transfer of one oxygen atom from HCHO* to the surface, leaving CH2*, on Rh(111) initially covered with 1.9 Cp rings/nm², 1.57 nm² of surface per periodic cell | RPBE//rev-vdW-DF2 | energy barrier for the surface reaction from the adsorbed initial state 1.11 eV | E_a of the reverse step, with the products adsorbed apart as the reference 1.25 eV
surface reaction N2O(ads) → NO(ads) + N(ads) on Mo(110) precovered with 2.3 ethylcyclopentadienyl groups per nm², 1.75 nm² of surface per periodic cell | rev-vdW-DF2 (remark: this method missed its lab check on clean surfaces' barriers; an adsorbed state may be short-lived; it may split as it lands) | energy barrier for the surface reaction from the adsorbed initial state 0.55 eV